DFT results

* MgGaO(BO3) (Pnma): DFT-r2SCAN mean Bader basin volume (Mg) 4.6 Å³, mean Bader basin volume (Ga) 7.1 Å³, mean Bader basin volume (B) 1.5 Å³, mean Bader basin volume (O) 13.1 Å³